Calculated properties

With WC, we obtain for Cu2HgTiS4 [I-42m] (uniaxial strain ∥ [100]: +2.25%, transverse dimensions constant) (remark: doubtful) a hole eff. mass (directional harmonic avg.) of 0.643 m_e. Calculations on ordered Cd0.375Hg0.25Zn0.375S [P3m1] (under uniaxial strain of -1.5% in the [0001] direction) with r2SCAN meta-GGA yield a hole eff. mass (directional harmonic avg.) of 0.378 m_e, a total energy per atom referenced to zero strain of 1.536 meV atom⁻¹ and a uniaxial stress (+ tensile, − compressive) of -1.293 GPa. With rVV10, we obtain for α-tetrathiafulvalene (C6H4S4) [P2_1/c] (pressurized to 0.5 GPa) a hole eff. mass (directional harmonic avg.) of 1.950 m_e. With HSE06 hybrid DFT, we obtain for beta-tridymite silicon dioxide (sheared by +1.5% between the [11-20] and [0001] axes) (remark: doubtful) a hole eff. mass (directional harmonic avg.) of 1.410 m_e. With LAK, we obtain for Al7N2P5 [I-4m2] a hole eff. mass (directional harmonic avg.) of 0.437 m_e. Calculations on BaTi2SnO6 [P4/mmm] with GGA-PBEsol (remark: doubtful) yield a hole eff. mass (directional harmonic avg.) of 0.824 m_e. Calculations on ordered Sn0.8Ge0.2S0.8Se1.2 [P3m1] with r2SCAN meta-GGA (remark: doubtful: the gap is so narrow that the bands may be inverted) yield a hole eff. mass (directional harmonic avg.) of 0.550 m_e. With rVV10, we obtain for C16H10ZnN4S4 [C2] (biaxially strained by +2% in the (010) plane, cell otherwise fixed) a hole eff. mass (directional harmonic avg.) of 4.295 m_e, a total energy per atom referenced to zero strain of 0.842 meV atom⁻¹ and a mean in-plane normal stress in the tension-positive convention of 0.504 GPa. With WC, we obtain for Cd3Zn3Se5Te [P3m1] (+1.6% (0001) biaxial strain) a hole eff. mass (directional harmonic avg.) of 0.243 m_e. Calculations on Cs2NbO3F [I4mm] (lattice fixed to that of Rb2NbO3F) with LAK yield a hole eff. mass (directional harmonic avg.) of 1.669 m_e. Calculations on K4NiP2 [R-3m] with r2SCAN meta-GGA (remark: not the ground state; doubtful) yield a hole eff. mass (directional harmonic avg.) of 3.392 m_e. With mBJ, we obtain for ordered Rb0.5K0.5CO [Cmcm] (under uniaxial strain of -1.5% in the [010] direction) (remark: doubtful) a hole eff. mass (directional harmonic avg.) of 4.008 m_e. With rSCAN, we obtain for K2PtBr6 (potassium hexabromoplatinate) [P4/mnc] (remark: doubtful) a hole eff. mass (directional harmonic avg.) of 1.200 m_e. With GGA-PBEsol, we obtain for MgSnH6 [P312] (remark: doubtful) a hole eff. mass (directional harmonic avg.) of 0.792 m_e. Calculations on InAl6Sb7 [R3] with DFT-LDA yield a hole eff. mass (directional harmonic avg.) of 0.161 m_e. Calculations on ordered CdBe2Se1.5S1.5 [P1] with r2SCAN meta-GGA yield a hole eff. mass (directional harmonic avg.) of 0.538 m_e. With rVV10, we obtain for C8H2I4O4 [C2/m] a hole eff. mass (directional harmonic avg.) of 1.339 m_e, a shear modulus (VRH average) of 5.92 GPa, a VRH Young's modulus of 15.56 GPa and a Poisson's ratio from the Hill-averaged bulk and shear moduli of 0.313. Calculations on ordered Mg0.5Cd0.25Hg0.25Te [I-4] (+3% (001) biaxial strain) with r2SCAN meta-GGA yield a hole eff. mass (directional harmonic avg.) of 0.316 m_e, a total energy per atom referenced to zero strain of 6.858 meV atom⁻¹ and a mean in-plane normal stress in the tension-positive convention of 1.050 GPa. With LMBJ, we obtain for wurtzite gallium(III) phosphide (sheared by +3.38% between the [1-100] and [11-20] axes) a hole eff. mass (directional harmonic avg.) of 0.355 m_e. As measured, unstrained GaP (cubic, F-43m) has a hole mass of 0.6 m_e. Calculations on NiAs-type barium monoxide (pressurized to 8 GPa) with HSE06 hybrid DFT (remark: doubtful: two programs disagree under PBEsol) yield a hole eff. mass (directional harmonic avg.) of 0.984 m_e. Calculations on CH2Br2 [C2/c] with rVV10 (remark: doubtful) yield a hole eff. mass (directional harmonic avg.) of 1.846 m_e. Calculations on CaMgPF [P4/nmm] with DFT-LDA (remark: doubtful) yield a hole eff. mass (directional harmonic avg.) of 0.666 m_e. With rVV10, we obtain for ordered BaCd0.5Zn0.5OS [P3m1] (remark: doubtful) a hole eff. mass (directional harmonic avg.) of 0.571 m_e. Calculations on monoclinic scandium oxyfluoride with DFT-LDA (remark: doubtful) yield a hole eff. mass (directional harmonic avg.) of 1.666 m_e.